{"formula": "bare cubic TaN(100), distorted", "case": "etch step CH3F(g) → CH3 (on 1 Ta) + F (on 1 Ta) (CH3F breaking its C-F bond), surface unit cell of 1.54 nm²", "xc": "r2SCAN+rVV10", "remark": "its electronic state is in doubt; the ideal slab's distortion is peculiar to this cell", "q_Bader(Ta, reacting atom) at the TS [e]": 2.08, "q_Bader(C, reacting atom) at the TS [e]": 0.16, "q_Bader(F, reacting atom) at the TS [e]": -0.65}